## HfSiO4 (hafnium(IV) silicate) [I41/amd], In substituting for Si
DD-RSH-CAM results
remark: this charge state isn't settled
In–O nearest-neighbour bond length for charge -3: 2.06 angstrom
indium displacement from the lattice site in the -3 charge state: 0.63 angstrom

## rhombohedral YOF [R-3m], In on Y's site
DFT-r2SCAN results
remark: this charge state isn't settled
In–O nearest-neighbour bond length for charge +3: 2.10 angstrom
indium displacement from the lattice site in the +3 charge state: 0.48 angstrom
In–O nearest-neighbour bond length for charge +2: 2.08 angstrom
indium displacement from the lattice site in the +2 charge state: 0.40 angstrom
In–O nearest-neighbour bond length for charge +1: 2.12 angstrom
indium displacement from the lattice site in the +1 charge state: 0.12 angstrom

## Pb2ZrTiO6 (lead zirconate titanate 50/50) [R3m], In substituting for Pb, site 3a, first coordination shell 9 × O, average site–O distance 2.77 Å
DD-RSH-CAM results
In–O nearest-neighbour bond length for charge +1: 2.25 angstrom
indium displacement from the lattice site in the +1 charge state: 0.17 angstrom
In–O nearest-neighbour bond length for charge 0: 2.22 angstrom
indium displacement from the lattice site in the 0 charge state: 0.62 angstrom
In–O nearest-neighbour bond length for charge -1: 2.60 angstrom
indium displacement from the lattice site in the -1 charge state: 0.10 angstrom

## HfZrO4 (hafnium zirconate) [Cmmm], In substituting for Hf
DD-RSH-CAM results
remark: this charge state isn't settled
In–O nearest-neighbour bond length for charge +1: 2.03 angstrom
indium displacement from the lattice site in the +1 charge state: 0.32 angstrom
In–O nearest-neighbour bond length for charge 0: 2.11 angstrom
indium displacement from the lattice site in the 0 charge state: 0.12 angstrom
In–O nearest-neighbour bond length for charge -1: 2.14 angstrom
indium displacement from the lattice site in the -1 charge state: 0.00 angstrom